formula & symmetry & case & method & remark & result \\
\hline
CdHgZn₂S₄ & Aem2 & - & r2SCAN & - & directionally averaged hole effective mass (harmonic mean) 0.328 mₑ; energy difference ΔE with respect to the I4̄ ordered configuration 4.409 meV/atom \\
C₆H₁₀S₂ & P2₁/c & +0.75% isotropic strain within the (001) plane & r²SCAN+rVV10 & - & directionally averaged hole effective mass (harmonic mean) 1.521 mₑ \\
Al2Te3 & I41md & - & mBEEF & - & directionally averaged hole effective mass (harmonic mean) 0.536 mₑ \\
K₂PbAs₂ & Ibam & - & r2SCAN & doubtful & directionally averaged hole effective mass (harmonic mean) 0.639 mₑ \\
CdBe₃S₃Se & Amm2 & - & r2SCAN & - & directionally averaged hole effective mass (harmonic mean) 0.493 mₑ \\
Rb2PdH6 & Fm-3m & - & mBJ & doubtful & directionally averaged hole effective mass (harmonic mean) 4.499 mₑ \\
Cu₄Zn₂SiGeS₈ & C2 & +3% strain along [010], no Poisson relaxation & r2SCAN & - & directionally averaged hole effective mass (harmonic mean) 0.714 mₑ; strain energy 5.499 meV/atom; uniaxial stress σ (positive in tension) 3.361 GPa \\
Cu2CoAlO4 & P-3m1 & - & r2SCAN & - & directionally averaged hole effective mass (harmonic mean) 5.156 mₑ \\
SOI₂ & P2₁/m & - & v2-sregTM & doubtful & directionally averaged hole effective mass (harmonic mean) 1.368 mₑ \\
PbSnBeSe3 & P21/m & - & r2SCAN & - & directionally averaged hole effective mass (harmonic mean) 0.350 mₑ \\
SrCu₂O₂ & I4₁/amd & - & LDA & - & directionally averaged hole effective mass (harmonic mean) 0.752 mₑ \\
RaAg2SiS4 & I222 & +2.4% shear strain between [010] and [001] & r2SCAN & - & directionally averaged hole effective mass (harmonic mean) 0.477 mₑ; strain energy 0.506 meV/atom; τ 0.294 GPa \\
SiSe₂ & I4/mcm & - & PBEsol+D3(BJ) & doubtful: it relaxed to a cell whose proportions differ from the given one's by over 8% & directionally averaged hole effective mass (harmonic mean) 1.127 mₑ \\
RbCl2 & I4/mmm & - & AM05 & - & directionally averaged hole effective mass (harmonic mean) 1.321 mₑ \\
Ca₃Sc₃Ge₂TaO₁₄ & P321 & - & PBEsol & - & directionally averaged hole effective mass (harmonic mean) 1.945 mₑ \\
C₂HgN₂S₂ & C2/m & - & r²SCAN+D3(BJ) & - & directionally averaged hole effective mass (harmonic mean) 1.050 mₑ \\